{"compound": "Ti", "space_group": "P63/mmc", "system": "interstitial Cu", "method": "RPBE on r²SCAN geometries", "remark": "not checked against measurements; it pushes an atom of Ti off its site", "heat of solution of Cu from bulk copper [eV]": 2.05}